Computed values

compound; case; theory; remark; result
MoCl4 adsorbed on Mo(110) precovered with 10.7 CO per nm²; 1.12 nm² cell; optB88-vdW//rev-vdW-DF2; "the same calculation in rev-vdW-DF2 missed its lab check on clean surfaces; it may split as it lands; a ligand has nearly left the adsorbed molecule"; Ead (negative = bound) -1.18 eV
Co(acac)3 adsorbed on Si-terminated CoSi2(111) precovered with 5.4 Cl per nm²; 1.49 nm² cell, acac: acetylacetonate; optB88-vdW//rev-vdW-DF2; the same calculation in rev-vdW-DF2 missed its lab check on clean surfaces; "Ead (negative = bound) -1.44 eV; coverage-induced change in adsorption energy from the clean surface (positive if weaker) -0.36 eV"
Rh(hfac)(CO)2 adsorbed on Rh(211) precovered with 5.6 O per nm²; 1.78 nm² cell, hfac: hexafluoroacetylacetonate; RPBE//rev-vdW-DF2; the same calculation in rev-vdW-DF2 missed its lab check on clean surfaces; Ead (negative = bound) 0.28 eV